Calculated properties

With harmonic transition-state theory on optB88-vdW//rev-vdW-DF2, we obtain for H$_2$* dissociation to 2 H* on Cp/Ir(211) at 2.2 Cp/nm² (supercell area of 1.82 nm²) (remark: the same calculation in rev-vdW-DF2 missed its lab check on clean surfaces' barriers; any barrier to entering the layer is left out; the saddle is mainly another motion than the bond's breaking) a log10 of the reactive uptake coefficient at 300 °C, excluding site blocking by the layer of -0.8. Calculations on the reaction HCOOH* → HCOO* + H* on Ru(10-15) precovered with 1.8 (EtCp) per nm² (1.69 nm² cell) with harmonic transition-state theory on optB88-vdW//rev-vdW-DF2 (remark: the same calculation in rev-vdW-DF2 missed its lab check on clean surfaces' barriers; any barrier to entering the layer is left out) yield a log10 of the reactive uptake coefficient at 300 °C, excluding site blocking by the layer of 0.0.